DFT results

formula & symmetry & theory & states at the Fermi level per eV per atom of its element (Pb 6s) & states at the Fermi level per eV per atom of its element (Pb 6p) & states at the Fermi level per eV per atom of its element (Bi 6s) & states at the Fermi level per eV per atom of its element (Bi 6p) & states at the Fermi level per eV per atom of its element (O 2p) \\
\hline
PbBi2O6 & P42/mnm & r2SCAN meta-GGA & 0.014 & 0.052 & 0.35 & 0.028 & 0.29 \\